Calculated properties

We ran rev-vdW-DF2 on MoH2(cyclo[CCHCHCHCH])Cp adsorbed on Si-terminated tetragonal MoSi2(112) and found that its shortest bond from adsorbate Mo to surface Si is 2.45 Å, its shortest bond from adsorbate Mo to surface Mo is 3.38 Å, its shortest bond from adsorbate C to surface Si is 1.92 Å, its shortest bond from adsorbate H to surface Mo is 1.83 Å, its shortest bond from adsorbate H to surface Si is 1.77 Å and its longest Mo-C bond length within the adsorbate is 2.40 Å.